DFT (r2SCAN) run on columbite TiO2, -2% uniaxial strain along [010] (remark: doubtful) finished: average electron effective mass = 2.01 m_0; vs observed: unstrained TiO2 (anatase, I41/amd): electron mass 1 m_e (smallest effective mass, slightly oxygen-deficient)
LAK run on CsGeI3 (#127) finished: average electron effective mass = 0.10 m_0
DFT (PBE) run on GeSi2O6 (#5), on the lattice of ZrSi2O6 finished: average electron effective mass = 0.57 m_0
DFT (PBEsol) run on SrSi6N8 (#44) finished: average electron effective mass = 1.59 m_0